Task: estimate the HSE06 (partly with r2SCAN force constants) + T-matrix and Boltzmann transport result for P at the Zn position in zinc-blende ZnSe (F-43m, no. 216) (1×10²⁰ cm⁻³ of defects in the +1 charge state, neglecting phonon-carrier scattering) (remark: the same calculation in r2SCAN missed its lab check on dopants that give free carriers; from a small supercell, whose images affect the defect strongly; rough, as an atom is too loosely held to be harmonic).
Answer: lattice thermal conductivity κ<sub>L</sub> at 300 K in the mass-only approximation for defect scattering 16.5 W m-1 K-1

Q: What does PBEsol on r2SCAN geometries give for Ag at the Ti position in Ti<sub>2</sub>AlN (P6<sub>3</sub>/mmc, no. 194) (remark: not checked against measurements)?
A: The defect formation energy of dissolved Ag, chemical potentials fixed by bulk Ag and bulk Ti is 3.36 eV.